| formula | system | functional | remark | φBn at the interface where P points from the electrode into the film [eV] | n-type Schottky barrier with polarisation pointing towards the interface [eV] | hole SBH at the interface on the tail side of the polarization vector [eV] | depth of the valence-band maximum below the electrode Fermi level (P toward the interface) [eV] |
|---|---|---|---|---|---|---|---|
| ferroelectric o-phase (Pca21) Hf0.5Zr0.5O2 (001) layer between two grounded Ti-terminated TiN (111) contacts | 8-cation-plane film, ordered alloy, TiN (rock salt) strained in-plane to the film, abrupt interfaces, single domain, P referenced to cubic fluorite, Al replacing the metal in the electrode's interfacial plane at the top interface, P pointing away from the top interface | r2SCAN+rVV10 | the same calculation in HSE06 missed its lab check; the film became distorted at an interface | 0.81 | 0.37 | 3.77 | 4.20 |
| zero-bias junction of w-Zn0.67Mg0.33O(0001) with Zr-terminated ZrN(111) on both sides | monodomain ordered-alloy slab of 8 cation planes, minority cations forming zigzag chains, NaCl-structure ZrN strained to be commensurate with the slab | PBEsol with a finer k-mesh on r2SCAN+rVV10 geometries | the same calculation in HSE06 missed its lab check; an interface reacted; carriers spilled into the film in r2SCAN+rVV10, so barriers and fields reflect a pinned band edge, not the interface | -0.23 | -0.88 | 1.85 | 2.49 |